Calculated properties

compound; symmetry; method; formation energy [eV/atom]; experiment
CdGe3O7; C2; HSE06; -1.56; -
Na2PtCuAl4Ge2; P4mm; r2SCAN; -0.36; -
CaTiO3; R3c, No. 161; HSE06; -3.27; CaTiO3 (monoclinic): formation enthalpy -1662 kJ/mol
CaMgTe2; Pnma, No. 62; r²SCAN+rVV10; -1.44; -
1T-HfSe2; -; r²SCAN+D4; -1.55; -
BaY4Ga4; Pmmn; r²SCAN+rVV10; -0.65; -
Ca6SnO8; Fm-3m, No. 225; HSE06; -2.78; -
GeSiAs; C2/m, No. 12; r²SCAN+rVV10; -0.01; -
CaTi4Sn3O12; P21/m, No. 11; r2SCAN; -2.71; -
CsYZnTe3; Cmcm, No. 63; HSE06+D3; -1.30; -
MgCdTe2; P2/m, No. 10; r2SCAN; -0.77; -
SmCu(CN2)2; Pbcn; r2SCAN; -0.47; -
As7PO20; P1, No. 1; r2SCAN; -1.28; -
Th3GeSi4; Amm2, No. 38; HSE06; -0.71; -
Mo3HSF23; I4mm; optB86b-vdW; -2.31; -
Dy3Sc2Ga3O12; I41/acd, No. 142; r2SCAN; -3.15; -